Simulation summary

Calculations on discandium carbide in P-3m1 with r2SCAN+D4 yield a shear modulus of 35 GPa and an elastic modulus of 92 GPa.